NiPtZn₃Sn₂ (space group P6₃/mmc, No. 194) / r2SCAN meta-GGA / elastic stiffness C11 166 GPa / elastic stiffness C12 93.5 GPa / elastic stiffness C13 82.0 GPa / elastic stiffness C33 219 GPa / elastic stiffness C44 53.2 GPa
CaLa₂Te₂ (space group P4/mbm, No. 127) / r2SCAN+rVV10 / avg. Bader vol. (Ca) 18.2 Å3 / avg. Bader vol. (La) 28.4 Å3 / avg. Bader vol. (Te) 40.3 Å3
RbPaN₂ (space group R3̄m, No. 166) / r2SCAN shifted to the HSE06 gap + SOC / optical absorption edge at 1 μm⁻¹ (direct transitions only) 3.10 eV / computed onset–gap separation (E_onset − E_gap) 0.33 eV / optical absorption edge at 10 μm⁻¹ (direct transitions only) 3.57 eV / absorption coefficient at 589 nm from direct transitions 0.00 per μm / ideal solar conversion efficiency of a 0.5 micron thick PV cell without phonon-assisted absorption 3.5 %
α-BaCu₂S₂ / r2SCAN meta-GGA / bulk modulus 73.1 GPa
Ce(H₂PO₂)₃·H₂O (space group P1̄, No. 2) / r2SCAN+rVV10 / density-of-states mass of conduction electrons 25 mₑ / conduction band effective density of states N_c at 300 K 3.2e+21 per cm³ / energy distance to the next-lowest conduction band with the same spin orientation 0.01 eV / spin splitting between the conduction band edges 0.85 eV / effective hole mass for density of states calculations 25 mₑ / effective DOS N_v (T = 300 K) 3.2e+21 per cm³
BaAg5 (space group F-43m) / r2SCAN meta-GGA / 400–700 nm absorption cross section per volume of a sphere in water in the small-particle limit 32 μm²/μm³ / 700–1350 nm absorption cross section per volume of a sphere in water in the small-particle limit 6.0 μm²/μm³
gold(I) fluoride (AuF) (space group P2₁/m, No. 11) / HSE06 hybrid DFT / computed band gap 0.12 eV
MgGe(SO₄)₃ (space group R3c, No. 161) / r2SCAN meta-GGA / O 2p orbital occupancy per atom 4.9 / occupied O 2p band center relative to the valence band maximum -3.03 eV
Cr₆FeRh₅ (space group Immm, No. 71) / r2SCAN meta-GGA / D(E_F) 0.94 per eV per atom
Ca₅Ag₂Au (space group I4/mcm, No. 140) / r2SCAN meta-GGA / intraband plasma frequency 3.19 eV / root-mean-square Fermi velocity 4.18 ×10⁵ m/s / product of resistivity and mean free path 21.7 ×10⁻¹⁶ Ω m² / ω_p,min 2.96 eV / plasma frequency along the direction where it is highest 3.30 eV / ρλ product along the best axis 20.1 ×10⁻¹⁶ Ω m²
Ba4Pt3Zn (space group Pmm2) / r2SCAN meta-GGA / average QTAIM charge of Ba 1.18 e / average QTAIM charge of Pt -1.41 e / average QTAIM charge of Zn -0.50 e
Cr₂NiRu (space group P4/mmm, No. 123) / r2SCAN meta-GGA / D(E_F) 1.08 per eV per atom
CrSiF₆ (space group P1̄, No. 2) / HSE06 hybrid DFT / computed band gap 4.16 eV
SnP₄O₁₁ (space group Cmce, No. 64) / HSE06 hybrid DFT / computed minimum direct band gap 5.83 eV / computed E_g^SOC 5.80 eV / computed direct gap E_g,dir with spin-orbit coupling included 5.80 eV
TiGeO₄ (space group P2₁/c, No. 14) / r2SCAN meta-GGA / electron effective mass 1.50 mₑ
Sc2Fe3Ru (space group R-3m) / r2SCAN meta-GGA / saturation magnetic polarisation J_s 0.79 T / spin polarization at the Fermi level 37 %
Zr₄FeN₂ (space group Cmcm, No. 63) / r2SCAN meta-GGA / Zr–N nearest-neighbor distance 2.25 Å / Zr–Fe nearest-neighbor distance 2.55 Å
Zr₂Te₃ (space group C2/c, No. 15) / r2SCAN+rVV10 / ε_2 at 3 eV excluding the intraband (Drude) term 8.2 / ε_2 at 5 eV excluding the intraband (Drude) term 8.5
Sc₂NbRu₅Si₂ (space group P4/mbm, No. 127) / r2SCAN meta-GGA / modulus of elasticity in shear 106 GPa / Young's modulus of elasticity 273 GPa / Poisson ratio (ν) 0.28 / D_calc 8.10 g/cm³ / bulk modulus 211 GPa / Ranganathan–Ostoja-Starzewski anisotropy index 0.10
TiVSb (space group I4/mmm, No. 139) / r2SCAN meta-GGA / average interband dielectric loss factor ε″ over the 800–2500 nm band 34
K2Hg3F8 (space group C2/m) / HSE06 hybrid DFT / computed minimum direct band gap 3.85 eV / computed E_g^SOC 3.66 eV / computed direct gap E_g,dir with spin-orbit coupling included 3.73 eV
V₄Cr₂Si₃C₃ (space group C2/c, No. 15) / r2SCAN meta-GGA / maximum spin moment within an atomic sphere 1.14 μB / energy change from the most favourable altermagnetic order to the most favourable competing order -96 meV per magnetic atom
MgHfZr₂N₄ (space group P2/m, No. 10) / r2SCAN meta-GGA / real dielectric function ε_1(633 nm) -3.9 / optical dielectric constant (imaginary part, 633 nm) 4.4
YVPd₆ (space group P4/mmm, No. 123) / r2SCAN meta-GGA / elastic stiffness C11 222 GPa / elastic stiffness C12 123 GPa / elastic stiffness C13 121 GPa / elastic stiffness C33 225 GPa / elastic stiffness C44 82.7 GPa / elastic stiffness C66 86.9 GPa
Mg₄Te₃Se (space group R3m, No. 160) / r2SCAN+rVV10 / energy separation between the two highest valence bands 0.00 eV
ammoniated mercury (Hg(NH₂)Cl) (space group Pmma, No. 51) / r2SCAN+rVV10 / N–H nearest-neighbor distance 1.03 Å / Hg–N nearest-neighbor distance 2.08 Å / H–Cl nearest-neighbor distance 2.29 Å
Ti₃Mn₂Rh (space group P4/mmm, No. 123) / r2SCAN meta-GGA / volume dependence of the magnetic moment, ∂ln m/∂ln V 8.45 / bulk modulus 163 GPa
CsRbSiTeSeS (space group C2/m) / r2SCAN+rVV10 / energy separation between the two highest valence bands 0.12 eV
Zr₂Ga (space group P6₃/mmc, No. 194) / r2SCAN meta-GGA / D(E_F) 0.94 per eV per atom
Nb₂GaN (space group P6₃/mmc, No. 194) / r2SCAN meta-GGA / R(450 nm) 57 % / R(550 nm) 57 % / R(633 nm) 57 % / R(650 nm) 57 %
RbZnMoF6 (space group Imma) / r2SCAN+U / avg. Bader vol. (Rb) 29.6 Å3 / avg. Bader vol. (Zn) 8.4 Å3 / avg. Bader vol. (Mo) 13.0 Å3 / avg. Bader vol. (F) 15.4 Å3
Sc₅NS₄ (space group I4/mmm, No. 139) / r2SCAN meta-GGA / real dielectric function ε_1(633 nm) -3.3 / optical dielectric constant (imaginary part, 633 nm) 5.5